Calculated properties

Crystal	System	Functional	Remark	Isotropic hyperfine coupling a_iso(¹H) [MHz]	¹H hyperfine coupling tensor principal component (smallest in magnitude) [MHz]	Intermediate-magnitude principal value of the ¹H hyperfine tensor [MHz]	¹H hyperfine coupling tensor principal component (largest in magnitude) [MHz]
InGaZnO4 (amorphous, low density, 4.75 g/cm³)	H atom (neighbours Ga at 1.59 Å (which has 3 O), In at 2.25 Å (4 O); nearest O at 2.66 and 2.77 Å) at an O vacancy holding one H (charge 0; as H on metal; the missing O was bonded to 2 In and 1 Ga; nearest metals Ga at 1.6 Å, In at 2.3 Å, In at 3.2 Å, Ga at 3.3 Å and In at 3.6 Å)	LAK on r²SCAN geometries	not checked against measurements; a learned potential made the glass; this form is never the stable one in HSE06	6.6	5.3	6.1	8.4